[r2SCAN+rVV10] single Pd adatom on the W(110) surface, unreacted with the surface (remark: this method missed its lab check): −E_ads, relative to the free atom (positive for stable adsorption) = 5.04 eV
[HSE06 ΔSCF on r2SCAN+rVV10 geometries] Si(100)-(2×1), with one F on each dimer atom, C atom (in C2H4O2; bonded to 2 O and C, and to Si of the surface) of reacted acetic acid (inserted into a surface Si-Si bond), coverage 0.85 per nm² (remark: other products may be lower): C 1s binding energy (referenced to the vacuum level of the adsorbate-free surface, calibrated to one measured line) = 293.60 eV
[harmonic transition-state theory on optB88-vdW//rev-vdW-DF2] elementary step CH₃CH₂OH* + F* → CH₃CH₂O* + HF* on Mo(110) (remark: the same calculation in rev-vdW-DF2 missed its lab check on barriers; a lower minimum lies just before the saddle): log10 of the forward rate coefficient in s⁻¹ per surface site at 200 °C, for unit coverages of the reactants = 9.2, log10 of the forward rate coefficient in s⁻¹ per surface site at 300 °C, for unit coverages of the reactants = 9.9, log10 of the forward rate coefficient in s⁻¹ per surface site at 400 °C, for unit coverages of the reactants = 10.4
[PBEsol] α-quartz SiO2(10-10) with 7.6 vicinal silanols per nm², band of the Si-O stretch of OH bonded to Si (mixed with the motion of the slab's own bonds; the lower in wavenumber of 2 such; 5 modes per cell), 1.3 nm² cell: mean bond distance of the stretching bonds = 1.644 angstrom